formula  case  functional  remark  result
cyclo[C(CHC)CCCHCH]* fragmentation to cyclo[CCCCHCH]* + CHC* on the (101̄5) surface of ruthenium  -  RPBE//rev-vdW-DF2  -  activation barrier relative to the adsorbed reactant 1.13 eV
CH₂CHCH₂O* dissociation to CHCHCH₂O* + H* at the (0001) surface of cobalt  -  rev-vdW-DF2  this method missed its lab check  activation barrier relative to the adsorbed reactant 0.56 eV
the reaction I2* → 2 I* on Al-terminated γ-TiAl(110)  -  r2SCAN+rVV10//rev-vdW-DF2  the same calculation in rev-vdW-DF2 missed its lab check; the saddle is mainly another motion than the bond's breaking; the slab's lower magnetic state isn't used  activation barrier relative to the adsorbed reactant 0.19 eV; apparent activation energy relative to the gas-phase reactant -1.14 eV
the reaction CH2C* → CHC* + H* on Ni(111)  -  rev-vdW-DF2  this method missed its lab check  activation barrier relative to the adsorbed reactant 0.84 eV
MoO₂Cl* dissociation to MoOCl* + O* at the (110) surface of molybdenum  -  optB88-vdW//rev-vdW-DF2  the same calculation in rev-vdW-DF2 missed its lab check  activation barrier relative to the adsorbed reactant 0.36 eV
decomposition of chemisorbed or physisorbed Al(C₂H₅)₃I to surface-bound Al(C₂H₅)₃ and I on Al/Sc-terminated Al₃Sc(111)  -  r2SCAN+rVV10//rev-vdW-DF2  the same calculation in rev-vdW-DF2 missed its lab check  activation barrier relative to the adsorbed reactant 0.08 eV
CHC* dissociation to C2* + H* at the (111) surface of iridium  -  r2SCAN+rVV10//rev-vdW-DF2  the same calculation in rev-vdW-DF2 missed its lab check  activation barrier relative to the adsorbed reactant 1.44 eV
reaction Ni(Cp)* → Ni* + (Cp)* on Al/Ni-terminated NiAl(110) precovered with 2.4 Ni(Cp) per nm²  cell cross-section 1.64 nm^2  optB88-vdW//rev-vdW-DF2  the same calculation in rev-vdW-DF2 missed its lab check on clean surfaces' barriers; the barrier may be too high, as the path starts above the reactants' lowest state; the saddle has no imaginary mode on a rigid slab; a lower path may have been missed; DFT didn't follow the whole path  activation barrier relative to the adsorbed reactant 1.41 eV; activation barrier for the back reaction starting from separately adsorbed products 0.54 eV